{"formula": "ordered Sr0.5Ca0.5Ni4Sn2", "sg": "I422, tetragonal", "case": "+0.8% biaxial strain in the (110) plane", "xc": "r2SCAN", "volume per atom [Å³ per atom]": 17}
{"formula": "IrTi2WO8", "sg": "Cmm2, orthorhombic", "xc": "r2SCAN", "volume per atom [Å³ per atom]": 11}
{"formula": "AgCuSe2", "sg": "P21/c", "xc": "r2SCAN", "volume per atom [Å³ per atom]": 21}
{"formula": "Ga2In3NAs4", "sg": "Cm, monoclinic", "xc": "r2SCAN", "volume per atom [Å³ per atom]": 23}
{"formula": "V3Si2C2N3", "sg": "R3m, rhombohedral", "xc": "r2SCAN", "remark": "doubtful", "volume per atom [Å³ per atom]": 9}
{"formula": "FeUSe3", "sg": "Cmcm, orthorhombic", "xc": "SevenNet-0 (machine-learned potential)", "volume per atom [Å³ per atom]": 20}
{"formula": "RuW6Ta", "sg": "P4/mmm, tetragonal", "xc": "PBEsol", "volume per atom [Å³ per atom]": 16}
{"formula": "Au4Pd3Hf2", "sg": "C2/m, monoclinic", "xc": "GAM", "volume per atom [Å³ per atom]": 18}
{"formula": "Ti2W3Ta3", "sg": "Immm, orthorhombic", "case": "at 16 GPa", "xc": "EAM (force field)", "volume per atom [Å³ per atom]": 16}
{"formula": "Al6PtCoRu4", "sg": "P4/mmm, tetragonal", "xc": "PET-OMat-S (machine-learned potential)", "volume per atom [Å³ per atom]": 13}
{"formula": "Ag2MgTeSe4", "sg": "Cmmm, orthorhombic", "xc": "PET-OMAD-S (machine-learned potential)", "volume per atom [Å³ per atom]": 22}
{"formula": "ordered Zn0.5Hg0.5S0.5Se0.5", "sg": "P3m1, trigonal", "case": "-4.5% biaxial strain in the (10-10) plane", "xc": "PBEsol", "volume per atom [Å³ per atom]": 23}